First-principles data

At the HSE06 level, the (10-10) facet of Zr6GeSb2 (space group P-62m, No. 189) (19.5 Å thick layer) (remark: doubtful: it includes the strain energy of another functional's geometry) shows an E_surf of 1.65 J/m^2.

At the PBEsol level, a neutral sulfur-site vacancy (V_S) (next to 1 Cd and 3 Zn) in CdZn2S2Te (space group P3m1, No. 156) (relative to the pure elements, supercell of 24 atoms) shows a formation energy of 3.11 eV.

According to HSE03, the (110) facet of Ba2Ca3Ag2 (space group C2/m, No. 12) (8.4 Å thick layer) has a computed bandgap energy of 0.00 eV.

At the HSE06 level, a neutral Ca interstitial in CaAg2SnS4 (space group I-42m) (32-atom cell) shows a computed widest band gap in the vicinity of the Fermi level of 1.687 eV and a computed highest occupied to lowest unoccupied eigenvalue gap of 1.687 eV.

At the HSE06 level, a neutral tantalum-site vacancy (V_Ta) in LiTaIrAl (space group F-43m, No. 216) (relative to the pure elements, supercell of 32 atoms) (remark: doubtful: it includes the strain energy of another functional's geometry) shows a formation energy of 3.73 eV.

According to PBEsol+SOC, a chromium-on-rhodium substitution (Cr_Rh) in CsCl-type RhIn (space group Pm-3m, No. 221) (1 in every 16 substituted) has a near-Fermi-level density of states (DOS, window half-width ≈ 0.4 eV) of 0.513 states/eV per atom, a total spin magnetic moment of the cell of 2.599 μ_B, a maximum local spin moment of 3.177 μ_B and a max. abs. orbital moment on a single atom of 0.026 μ_B.

According to BEEF-vdW, a lead-on-thallium substitution (Pb_Tl) in HCuTlSeO5 (space group P2_1/m, No. 11) (1 in every 4 substituted) (remark: not the ground state) has a total spin magnetic moment of the cell of 3.001 μ_B and a maximum local spin moment of 0.566 μ_B.

At the SevenNet-l3i5 (machine-learned potential) level, Cs2TeI4 (space group I4/mmm) (remark: without LO-TO splitting) shows an ω_max(Γ) of 114 cm-1.